{"formula": "clean Cu(111) surface", "case": "reaction HfCl4 → HfCl3* + Cl* at a full inhibitor layer of p-toluidine (bound by toluidine → C7H8N* + ½ H2; 4.0 per nm²), surface cell area 1.48 nm²", "xc": "rev-vdW-DF2//r²SCAN+rVV10", "remark": "not checked against measurements; the inhibitors move aside, over an unknown barrier", "final-state energy with products adsorbed, relative to reactants at infinite separation [eV]": -0.02}
{"formula": "a-Si₃N₄ with 4.3 NH₂/nm² and 4.3 NH/nm²", "case": "reaction [C8H18O3P]* + Ru(tmm)(CO)3 → [C8H18O3P]Ru(tmm)(CO)2* + CO (Ru(tmm)(CO)3 = tricarbonyl(trimethylenemethane)ruthenium) at a full inhibitor layer of octylphosphonic acid (bound by OctPO3H2 + NH2* → PC8H18O3* + NH3; 4.3 per nm²), less one molecule per cell,, surface cell area 1.16 nm²", "xc": "ωB97M-V//r²SCAN+rVV10", "remark": "not checked against measurements; a lower path may exist; a structure isn't fully relaxed; energies may be too low, as the slab itself rearranged; from a constrained structure, not a true saddle; its edge-sharing tetrahedra may be unusually reactive; one patch of a glass that a learned potential made; the reference layer relaxed to a lower form; the slab has a lower form", "ΔE‡ relative to the separated reactants [eV]": 4.16, "Ea from the adsorbed state [eV]": 4.94}
{"formula": "clean Ru(0001) surface", "case": "reaction HfCl4 → HfCl3* + Cl* at a full inhibitor layer of 1-octanethiol (bound by OctSH → C8H17S* + ½ H2; 5.7 per nm²), 10 Pa gas pressure, 1.57 nm² cell", "xc": "transition-state theory on r²SCAN+rVV10", "remark": "not checked against measurements; from a constrained structure, not a true saddle; the final products' energy is unknown; the top may be a constrained point on the way into the layer; with estimated vibrations", "lg(r_net / s⁻¹) per site, competing pathways excluded, T = 150 °C": -34.4, "lg(r_net / s⁻¹) per site, competing pathways excluded, T = 250 °C": -27.9, "lg(r_net / s⁻¹) per site, competing pathways excluded, T = 350 °C": -23.5}
{"formula": "clean W(110) surface", "case": "tetrakis(dimethylamido)hafnium adsorbed on a full inhibitor layer of imidazole (bound by imidazole → C3H3N2* + ½ H2; 6.1 per nm²), less one molecule per cell,, surface cell area 1.48 nm²", "xc": "transition-state theory on rev-vdW-DF2//r²SCAN+rVV10", "remark": "not checked against measurements; the inhibitors move aside, over an unknown barrier; with estimated vibrations", "activation energy for molecular desorption from the Arrhenius equation at 250 °C [eV]": 0.91, "log10(k_des/s⁻¹) for molecular desorption at 150 °C": 8.3, "log10(k_des/s⁻¹) for molecular desorption at 250 °C": 10.4, "log10(k_des/s⁻¹) for molecular desorption at 350 °C": 11.8}
{"formula": "Si₀.₅Ge₀.₅(100)-(2×1):Cl (1 Cl per dimer atom)", "case": "SiCl4 adsorbed, surface cell area 1.22 nm²", "xc": "r²SCAN+rVV10", "remark": "one random arrangement of the alloy", "nearest molecule-to-surface Cl-Cl distance [Å]": 3.62}
{"formula": "chlorinated monoclinic HfO2(-111), with 2.3 terminal Cl and 6.9 bridging Cl per nm²", "case": "reaction Cl* + RuO4 → RuO4Cl* (bound by one of its O in the place of that Cl), 1.31 nm² cell, gas at 10 Pa", "xc": "transition-state theory on ωB97M-V//r²SCAN+rVV10", "remark": "r2SCAN+rVV10 missed its lab check on sticking probabilities; includes the strain of a crowded layer; its electronic state is in doubt", "log10 of the back-reaction rate constant in s⁻¹ at 250 °C": 10.1}
{"formula": "methylated amorphous SiO₂ as a model for SiOCH, with 2.8 Si–CH₃ nm⁻² and 1.4 OH nm⁻²", "case": "reaction C7H5O2* + H* → C6H6 + CO2* at a full inhibitor layer of benzoic acid (bound by PhCOOH + OH* → C7H5O2* + H2O; 0.7 per nm²), surface cell area 1.45 nm²", "xc": "HSE06-D3(BJ)//r²SCAN+rVV10", "remark": "r2SCAN+rVV10 missed its lab check on layers' densities and losses; one patch of a glass that a learned potential made; the slab may have a lower form", "reaction energy to the separated products [eV]": 2.57}
{"formula": "Mo(110), with half a layer of O in threefold hollows (2×1)", "case": "tricarbonyl(trimethylenemethane)ruthenium adsorbed on a full inhibitor layer of (dimethylamino)trimethylsilane (bound by SiMe3(NMe2) → SiC3H9* + C2H6N*; 1.1 per nm²), 1.82 nm² cell", "xc": "r²SCAN+rVV10", "remark": "not checked against measurements", "energy of molecular adsorption, with negative values meaning bound [eV]": -0.70}
{"formula": "clean Rh(111) surface", "case": "reaction [C6H6N]* + Ru(tmm)(CO)3 → [C6H6N]Ru(tmm)(CO)2* + CO (Ru(tmm)(CO)3 = tricarbonyl(trimethylenemethane)ruthenium) at a full inhibitor layer of aniline (bound by aniline → C6H6N* + ½ H2; 3.0 per nm²), less one molecule per cell,, surface cell area 0.99 nm²", "xc": "r²SCAN+rVV10", "remark": "not checked against measurements; r2SCAN+rVV10's magnetism here may be an artefact", "final-state energy with products adsorbed, relative to reactants at infinite separation [eV]": -1.65, "overall energy change of reaction from isolated reactants to isolated products [eV]": 0.21}
{"formula": "hydroxylated h-La₂O₃(0001) with 10.0 OH nm⁻²", "case": "reaction Ru(tmm)(CO)3 → Ru(tmm)(CO)2* + CO (Ru(tmm)(CO)3 = tricarbonyl(trimethylenemethane)ruthenium), 10 Pa gas pressure, 1.20 nm² cell", "xc": "transition-state theory on HSE06-D3(BJ)//r²SCAN+rVV10", "remark": "r2SCAN+rVV10 missed its lab check on sticking probabilities; a lower path may exist; includes a rearrangement of the surface; other bonds change too; the slab has a lower form; the surface has many forms, and lower ones may exist; with estimated vibrations", "lg(r_net / s⁻¹) per site, competing pathways excluded, T = 150 °C": -9.8, "lg(r_net / s⁻¹) per site, competing pathways excluded, T = 250 °C": -8.2, "lg(r_net / s⁻¹) per site, competing pathways excluded, T = 350 °C": -7.1, "lg(r_net / s⁻¹) per site, competing pathways excluded, T = 450 °C": -6.2}
{"formula": "TiN(111), with a full layer of O in the places of the next N, and H on one O in three", "case": "reaction O-H* + Ru(PhEt)(Et-chd) → O-Ru(PhEt)(Et-chd·H)* (Ru(PhEt)(Et-chd) = (1-ethyl-1,4-cyclohexadiene)(ethylbenzene)ruthenium), 0.93 nm² cell", "xc": "rev-vdW-DF2//r²SCAN+rVV10", "remark": "not checked against measurements", "final-state energy with products adsorbed, relative to reactants at infinite separation [eV]": -0.28}
{"formula": "amorphous WO3 with 4.1 OH per nm² (a model of tungsten's native oxide)", "case": "reaction O-H* + Ru(EtCp)(dmpd) → O-Ru(dmpd)* + EtCpH (Ru(EtCp)(dmpd) = (2,4-dimethylpentadienyl)(ethylcyclopentadienyl)ruthenium), 1.46 nm² cell", "xc": "rev-vdW-DF2//r²SCAN+rVV10", "remark": "not checked against measurements; one patch of a glass that a learned potential made", "final-state energy with products adsorbed, relative to reactants at infinite separation [eV]": -0.37, "overall energy change of reaction from isolated reactants to isolated products [eV]": 0.34, "by-product desorption energy [eV]": 0.71}
{"formula": "Cu2O(100) with 5.6 bridging OH per nm² (a model of copper's native oxide), carrying the product of O-H* + Mo(MeCp)(CO)2(NO) → O-Mo(CO)2(NO)* + MeCpH", "case": "reaction Mo(CO)2(NO)* + H2 → MoH(CO)2(NO)* + H* (with that H on an atom that held the fragment), 10 Pa gas pressure, 1.43 nm² cell", "xc": "transition-state theory on rev-vdW-DF2//r²SCAN+rVV10", "remark": "not checked against measurements; the product can fall back, so it assumes a further step that takes 1 s", "lg(r_net / s⁻¹) per site, competing pathways excluded, T = 150 °C": -9.7, "lg(r_net / s⁻¹) per site, competing pathways excluded, T = 250 °C": -9.7, "lg(r_net / s⁻¹) per site, competing pathways excluded, T = 350 °C": -9.8, "lg(r_net / s⁻¹) per site, competing pathways excluded, T = 450 °C": -9.8}
{"formula": "(2×1)-reconstructed Si(100) with each dimer capped by one OH and one H (OH groups all on the same side of the row)", "case": "tetrakis(dimethylamido)hafnium adsorbed on a full inhibitor layer of (dimethylamino)trimethylsilane (bound by SiMe3(NMe2) + H* → SiC3H9* + C2H7N; 3.4 per nm²), surface cell area 1.18 nm²", "xc": "r²SCAN+rVV10", "shortest distance from the molecule's Hf to an inhibitor's H [Å]": 3.31, "z(Hf, precursor) − z(top heavy atom, undisturbed layer) [Å]": 3.8}
{"formula": "pristine Si–Co–Si trilayer-terminated CoSi₂(111)", "case": "reaction [C5H14NSi]* + Ru(tmm)(CO)3 → [C5H14NSi]Ru(tmm)(CO)2* + CO (Ru(tmm)(CO)3 = tricarbonyl(trimethylenemethane)ruthenium) at a full inhibitor layer of (dimethylamino)trimethylsilane (bound by SiMe3(NMe2) → SiC5H14N* + H*; 2.7 per nm²), less one molecule per cell,, 10 Pa gas pressure, 1.10 nm² cell", "xc": "transition-state theory on optB88-vdW//r²SCAN+rVV10", "remark": "not checked against measurements; from a constrained structure, not a true saddle; the final products' energy is unknown; with estimated vibrations", "lg(r_net / s⁻¹) per site, competing pathways excluded, T = 150 °C": -26.5, "lg(r_net / s⁻¹) per site, competing pathways excluded, T = 250 °C": -22.0, "lg(r_net / s⁻¹) per site, competing pathways excluded, T = 350 °C": -19.0}
{"formula": "4H-SiC(0001) surface with one OH group bonded to each topmost Si", "case": "reaction O-H* + Ru(PhEt)(Et-chd) → O-Ru(PhEt)(Et-chd·H)* (Ru(PhEt)(Et-chd) = (1-ethyl-1,4-cyclohexadiene)(ethylbenzene)ruthenium), 10 Pa gas pressure, 0.98 nm² cell", "xc": "transition-state theory on rev-vdW-DF2//r²SCAN+rVV10", "remark": "this method missed its lab check on sticking probabilities; a lower path may exist; crowded by its periodic images; on the hexagonally stacked one of this polytype's two terraces", "Ea(from adsorbed state, 250 °C) in the Arrhenius rate law [eV]": 1.90, "log k (base 10, k in s⁻¹) for the surface reaction from the adsorbed state at 250 °C": -5.4, "log10 of the back-reaction rate constant in s⁻¹ at 250 °C": 9.0, "log10(forward TOF / s⁻¹) at 250 °C, without the back reaction": -13.0}
{"formula": "hydroxylated (0001) face of hexagonal wurtzite ZnO with OH in bridging positions at 5.6 groups per nm²", "case": "reaction MoO2Cl2 → MoO2Cl* + Cl* at a full inhibitor layer of (dimethylamino)trimethylsilane (bound by SiMe3(NMe2) + H* → SiC3H9* + C2H7N; 2.8 per nm²), surface cell area 1.44 nm²", "xc": "r²SCAN+rVV10", "remark": "not checked against measurements; the polar slab has an unscreened field; the top may be a constrained point on the way into the layer", "ΔE‡ relative to the separated reactants [eV]": 0.20, "increase in TS energy caused by the inhibitor, relative to the uninhibited surface, each at its best site [eV]": 3.62}
{"formula": "clean Pt(111) surface", "case": "reaction [C5H4N]* + Ru(tmm)(CO)3 → [C5H4N]Ru(tmm)(CO)2* + CO (Ru(tmm)(CO)3 = tricarbonyl(trimethylenemethane)ruthenium) at a full inhibitor layer of pyridine (bound by pyridine → C5H4N* + ½ H2; 4.2 per nm²), surface cell area 1.67 nm²", "xc": "r²SCAN+rVV10", "remark": "not checked against measurements; a structure isn't fully relaxed; other bonds change too; the top may be a constrained point on the way into the layer", "ΔE‡ relative to the separated reactants [eV]": 2.24}
{"formula": "amorphous Al₂O₃ with 7.2 OH/nm²", "case": "reaction O-H* + MoO2(acac)2 → O-MoO2(acac)* + Hacac (MoO2(acac)2 = bis(acetylacetonato)dioxomolybdenum) at a full inhibitor layer of (dimethylamino)trimethylsilane (bound by SiMe3(NMe2) + H* → SiC3H9* + C2H7N; 2.7 per nm²), surface cell area 1.11 nm²", "xc": "ωB97M-V//r²SCAN+rVV10", "remark": "not checked against measurements; one patch of a glass that a learned potential made; the slab has a lower form", "final-state energy with products adsorbed, relative to reactants at infinite separation [eV]": -0.71, "overall energy change of reaction from isolated reactants to isolated products [eV]": -0.11}
{"formula": "clean Co(0001) surface", "case": "Mo(CO)6 adsorbed, surface cell area 0.84 nm²", "xc": "RPBE//r²SCAN+rVV10", "remark": "not checked against measurements; a lower, reacted state exists", "energy of molecular adsorption, with negative values meaning bound [eV]": 0.14}
{"formula": "amorphous MoO₃ with an OH density of 4.1 nm⁻², as a model of native Mo oxide", "case": "bis(ethylcyclopentadienyl)ruthenium adsorbed on a full inhibitor layer of (dimethylamino)trimethylsilane (bound by SiMe3(NMe2) + H* → SiC3H9* + C2H7N; 2.7 per nm²), less one molecule per cell,, surface cell area 1.46 nm²", "xc": "transition-state theory on HSE06-D3(BJ)//r²SCAN+rVV10", "remark": "not checked against measurements; one patch of a glass that a learned potential made; with estimated vibrations", "activation energy for molecular desorption from the Arrhenius equation at 250 °C [eV]": 0.98, "log10(k_des/s⁻¹) for molecular desorption at 150 °C": 6.6, "log10(k_des/s⁻¹) for molecular desorption at 250 °C": 8.8, "log10(k_des/s⁻¹) for molecular desorption at 350 °C": 10.3}
{"formula": "clean Ir(111) surface", "case": "reaction HfCp(NMe2)3 → Hf(NMe2)3* + C5H5* (HfCp(NMe2)3 = (cyclopentadienyl)tris(dimethylamido)hafnium), surface cell area 1.02 nm²", "xc": "optB88-vdW//r²SCAN+rVV10", "remark": "r2SCAN+rVV10 missed its lab check on barriers; crowded by its periodic images; the adsorbed molecule has a nearly broken bond", "Ea from the adsorbed state [eV]": 1.65}
{"formula": "wurtzite CoO(0001) with 5.7 bridging OH per nm² (a model of cobalt's native oxide)", "case": "reaction O-H* + Ru(tmm)(CO)3 → O-Ru(CO)3(tmm·H)* (Ru(tmm)(CO)3 = tricarbonyl(trimethylenemethane)ruthenium) at a full inhibitor layer of (dimethylamino)trimethylsilane (bound by SiMe3(NMe2) + H* → SiC3H9* + C2H7N; 2.8 per nm²), less one molecule per cell,, 1.40 nm² cell, gas at 10 Pa", "xc": "transition-state theory on optB88-vdW//r²SCAN+rVV10", "remark": "not checked against measurements; this method nearly closes the oxide's gap; with estimated vibrations", "log k (base 10, k in s⁻¹) for the surface reaction from the adsorbed state at 250 °C": -1.7}